Calculations on Ge in place of Ga or In at the interface of TiN(001) on In0.5Ga0.5As(001) (1.44×10¹⁴ per cm²) with DFT-r2SCAN (remark: an idealized interface; this method failed its lab check on Si and Ge) yield an energy difference ΔE (In site in the 2nd In0.5Ga0.5As atomic plane minus main interfacial site) of 0.14 eV.
Calculations on a film of tetragonal HgCdTe2(100) [zincblende (110)] on orthorhombic Ba2ZnAs2(010) with r2SCAN+rVV10 with HSE06 band edges yield a valence-band edge of HgCdTe2 above that of Ba2ZnAs2 of -0.42 eV and a conduction-band edge of HgCdTe2 above that of Ba2ZnAs2 of -1.10 eV.
With a dielectric-dependent hybrid + spin-orbit coupling, we obtain for the LaAl0.25Sc0.75O3/CaSnO3 interface on a (001) SrTiO3 substrate (remark: this method failed a lab check: barrier for electrons) a conduction-band edge of CaSnO3 above that of LaAl0.25Sc0.75O3 of -1.980 eV.
Calculations on NbIr3 on InGaAs2(001) with DFT-r2SCAN yield an interface energy of 1.32 J/m^2.
With r2SCAN+rVV10, we obtain for cubic LuS(100)/α-Li3N(10-10) a shortest interatomic distance across the interface of 2.38 Å and an interface dipole of 1.42 eV.
With r2SCAN+rVV10, we obtain for orthorhombic PtGe(001)/cubic ZrOS(100) a shortest interatomic distance across the interface of 1.89 Å and an interface dipole of 1.49 eV.
Calculations on the Si(111)/epitaxial CaF2 interface with r2SCAN with dielectric-dependent hybrid r2SCAN band edges (remark: doubtful; this method failed its lab check) yield a CBM of CaF2 above the VBM of Si of 3.35 eV.
With HSE06 + spin-orbit coupling, we obtain for the CdMgSe (25% Cd)/InP interface on a (110) InP substrate a valence-band edge of Cd0.25Mg0.75Se above that of InP of -1.054 eV, a calculated band gap of Cd0.25Mg0.75Se of 2.863 eV and a calculated band gap of InP of 1.384 eV.
With r2SCAN+rVV10, we obtain for RuAl(110) on MoC(10−10) (tungsten carbide structure) an interfacial cleavage energy of 4.84 J/m^2, a work of adhesion (capped at twice the metal surface energy) of 4.84 J/m^2, a Young's contact angle of 38 deg and an interfacial distance of 1.69 Å.
With DFT-r2SCAN, we obtain for the Si/a-HfO1.71N0.19 interface (remark: a learned potential made the glass; this method failed its lab check) an insulator density of 9.211 g/cc and an electronic contribution to the insulator's dielectric constant of 4.431.
Calculations on CsCl-type SmRh(110) on top of rhombohedral RbDyO2(10-14) with r2SCAN+rVV10 with HSE06 band edges (remark: this method failed a lab check: a barrier's change between two metals on one substrate; 4f levels left out) yield an n-type Schottky barrier height of 1.17 eV and a p-type Schottky barrier height of 3.87 eV.
With r2SCAN+rVV10, we obtain for hexagonal NiAs(10-10)/tetragonal LaCuOSe(100) a shortest interatomic distance across the interface of 1.89 Å and an interface dipole of 1.40 eV.
Calculations on the 4H-SiC/a-B0.8Si0.2O1.6 interface with dielectric-dependent PBE0 (remark: a learned potential made the glass) yield a calculated E_g (insulator) of 10.384 eV.
With r2SCAN with hybrid band edges, we obtain for the GaN/a-Sn0.8Dy0.2O1.9 interface (remark: a learned potential made the glass; 4f levels left out) a hole injection barrier of 1.163 eV.
Calculations on Hf3Zr on an a-HfSiO4 substrate with r2SCAN with HSE06 band edges (remark: a learned potential made the glass; doubtful) yield a p-type Schottky barrier height of 4.683 eV.
Calculations on HfSn in contact with Ge(100) with r2SCAN with HSE06 band edges (remark: this method failed its lab check) yield an n-type Schottky barrier height of 0.54 eV and a p-type Schottky barrier height of 0.11 eV.
With a dielectric-dependent hybrid + spin-orbit coupling, we obtain for the KTaO3/Sr0.5Pb0.5Zr0.5Sn0.5O3 interface on a (001) KTaO3 substrate a valence-band edge of KTaO3 above that of Sr0.5Pb0.5Zr0.5Sn0.5O3 of -0.773 eV, a calculated band gap of KTaO3 of 3.775 eV and a calculated band gap of Sr0.5Pb0.5Zr0.5Sn0.5O3 of 4.127 eV.
Calculations on ZrC(100)/single-layer BiOBr with r2SCAN+rVV10 yield an unrelaxed separation energy per unit area of 0.388 J/m^2, an interlayer distance of 3.232 Å, a WF of the contact of 3.943 eV and a sheet-induced vacuum level shift of 0.427 eV.
Calculations on a film of tetragonal CuGaSe2(110) on tetragonal ZnSiAs2(110) with r2SCAN+rVV10 with dielectric-dependent hybrid r2SCAN band edges (remark: not checked against measurements) yield a valence-band edge of CuGaSe2 above that of ZnSiAs2 of -0.13 eV and a conduction-band edge of CuGaSe2 above that of ZnSiAs2 of -0.58 eV.
With DFT-r2SCAN, we obtain for Ru3Cr on an a-ZrO2 substrate (remark: a learned potential made the glass; this method failed a lab check: effective work function on HfO₂) an effective metal work function of 4.330 eV.
With r2SCAN with HSE06 band edges, we obtain for Ga3Ag on an a-Al2O3 substrate (remark: a learned potential made the glass; doubtful) a p-type Schottky barrier height of 4.36 eV.
Calculations on Fm-3m Pt(111) on Pm-3m FeNi3(111) with r2SCAN+rVV10 yield a work of separation (WoS) of 4.62 J/m^2, a shortest interatomic distance across the interface of 2.40 Å and a work function difference (Pt minus FeNi3) of 0.60 eV.
Calculations on IrSi on Si(111), with segregated Ti with DFT-r2SCAN yield an interface energy of 0.19 J/m^2.
Calculations on Cr3Ga in contact with SiGe(110) with r2SCAN with HSE06 band edges (remark: this method failed its lab check) yield an n-type Schottky barrier height of 0.47 eV and a p-type Schottky barrier height of 0.56 eV.